r2SCAN+rVV10 predicts that TiIrCoCu [F-43m] has a density of states within about 0.2 eV of the Fermi level of 0.923 states/eV per atom, a mean Fermi velocity of 2.215 10⁵ m/s, a spin polarisation near the Fermi level of -75.98 % and a largest spin moment on one atom of 1.452 μB. r2SCAN predicts that La$_6$CuAuAl$_6$Si$_4$ [P$\bar{6}$2m] ((0001) biaxial strain, ε$_∥$ = +4.5%, ε$_⊥$ = 0) has a mean distance to the nearest neighbour of 2.925 Å, a shortest distance from Al to its first shell of neighbours of 2.729 Å and a longest distance from Al to its first shell of neighbours of 3.052 Å. PBEsol gives U$_4$Ir$_4$TlIn [P4/m] (biaxial ε$_∥$ = +2.25%, (001) plane) a density of states within about 0.2 eV of the Fermi level of 2.010 states/eV per atom, a spin polarisation near the Fermi level of 42.77 %, a largest spin moment on one atom of 0.760 μB, an energy relative to the unstrained cell of 10.56 meV/atom and a mean in-plane stress, positive in tension of 3.730 GPa. PBEsol gives LaAlPAs [Cm] a volume of 25.3 Å³/atom. HISS+SOC predicts that LuAg5 [C2/m] has a theoretical band gap of 0.00 eV. WC predicts that BaTiS3 [Pm-3m] has a density of states within about 0.2 eV of the Fermi level of 0.266 states/eV per atom. vdW-DF gives RuCu$_3$Al$_3$ [R3m] a density of states within about 0.2 eV of the Fermi level of 0.506 states/eV per atom. PET-OMat-S (machine-learned potential) gives MgAg2ZrSe4 [I-4] a bulk modulus of 45 GPa.